Computed values

Formula; Functional; Remark; Result
a-SiO2/largely crystalline HfO2 with a dipole layer of mixed oxide, 75% C plus 25% Lu; r2SCAN with HSE06's opening; a learned potential made the glass; calculated slab gap 4.866 eV
orthorhombic MoO3(100) with a rhombohedral Bi2Te2Se(0001) overlayer; r2SCAN+rVV10; -; "work of separation 0.23 J/m²; shortest distance across 3.28 Å; interface dipole -1.03 eV"
orthorhombic InS(100) with a cubic ScAs(100) overlayer; r2SCAN+rVV10; this method failed a lab check: work of separation; work of separation 0.31 J/m²
cubic ScNiBi(110) with an orthorhombic YF3(010) overlayer; r2SCAN+rVV10; -; "work of separation 0.69 J/m²; shortest distance across 2.15 Å; interface dipole -0.32 eV"